Calculated properties

ωB97M-V//ωB97X-D3(BJ) run on gaseous Ta(SiH3)F4, name: tetrafluoro(silyl)tantalum finished: change in the cation's energy on relaxing from the neutral's geometry (the cation is rearranged) = -2.37 eV, change in the anion's energy on relaxing from the neutral's geometry = -0.69 eV
ωB97M-V//ωB97X-D3(BJ) run on gaseous AlMe2(OSiMe3), name: dimethyl(trimethylsiloxo)aluminium finished: change in the cation's energy on relaxing from the neutral's geometry = -0.63 eV
ωB97M-V//ωB97X-D3(BJ) run on gaseous SiFClBr, name: bromochlorofluorosilyl radical finished: change in the cation's energy on relaxing from the neutral's geometry = -1.31 eV, change in the anion's energy on relaxing from the neutral's geometry = -0.99 eV
ωB97M-V//ωB97X-D3(BJ) run on gaseous TaF5(C2H4), name: (ethylene)pentafluorotantalum (remark: DFT may falsely share the charge between the ion's pieces) finished: change in the cation's energy on relaxing from the neutral's geometry (the cation is in loosely held pieces) = -1.67 eV
ωB97M-V//ωB97X-D3(BJ) run on gaseous Co(PF3)2, name: bis(trifluorophosphine)cobalt finished: change in the cation's energy on relaxing from the neutral's geometry = -0.94 eV
ωB97M-V//ωB97X-D3(BJ) run on gaseous ReO2(NH2), name: amidodioxorhenium finished: change in the cation's energy on relaxing from the neutral's geometry = -0.09 eV, change in the anion's energy on relaxing from the neutral's geometry = -0.68 eV
ωB97M-V//ωB97X-D3(BJ) run on gaseous SiMe(NCO), name: (isocyanato)(methyl)silicon finished: change in the cation's energy on relaxing from the neutral's geometry = -0.42 eV, change in the anion's energy on relaxing from the neutral's geometry = -0.18 eV
ωB97M-V//ωB97X-D3(BJ) run on gaseous Au(C2H4), name: (ethylene)gold finished: change in the cation's energy on relaxing from the neutral's geometry = -0.24 eV, change in the anion's energy on relaxing from the neutral's geometry (the anion is in loosely held pieces) = -0.94 eV
ωB97M-V//ωB97X-D3(BJ) run on gaseous Nb(NtBu)(OH)3, name: (tert-butylimido)trihydroxoniobium finished: change in the cation's energy on relaxing from the neutral's geometry = -0.87 eV
ωB97M-V//ωB97X-D3(BJ) run on gaseous Zr(NEt2)4, name: tetrakis(diethylamido)zirconium finished: change in the cation's energy on relaxing from the neutral's geometry = -0.55 eV
ωB97M-V//ωB97X-D3(BJ) run on gaseous ZnMe2(NMe3), name: dimethyl(trimethylamine)zinc finished: change in the cation's energy on relaxing from the neutral's geometry = -1.00 eV
ωB97M-V//ωB97X-D3(BJ) run on gaseous ReI3, name: rhenium triiodide finished: change in the cation's energy on relaxing from the neutral's geometry = -0.36 eV, change in the anion's energy on relaxing from the neutral's geometry = -0.51 eV
ωB97M-V//ωB97X-D3(BJ) run on gaseous Ta(NtBu)(OH)2, name: (tert-butylimido)dihydroxotantalum finished: change in the cation's energy on relaxing from the neutral's geometry = -0.51 eV, change in the anion's energy on relaxing from the neutral's geometry = -0.06 eV
ωB97M-V//ωB97X-D3(BJ) run on gaseous Sb(NH2)3, name: triamidoantimony finished: change in the cation's energy on relaxing from the neutral's geometry = -0.60 eV
ωB97M-V//ωB97X-D3(BJ) run on gaseous GeMeEt, name: ethyl(methyl)germanium finished: change in the cation's energy on relaxing from the neutral's geometry = -0.43 eV, change in the anion's energy on relaxing from the neutral's geometry = -0.09 eV
ωB97M-V//ωB97X-D3(BJ) run on gaseous Zn(OtBu), name: (tert-butoxo)zinc (remark: the ion is at best metastable) finished: change in the cation's energy on relaxing from the neutral's geometry = -0.16 eV